First-principles data

crystal	case	method	shortest bond from adsorbate Cl to surface Ti [Å]
SnCl4 adsorbed on a bare TiN(100) slab	adsorbed without dissociation, 0.86/nm²	vdW-DF2	2.59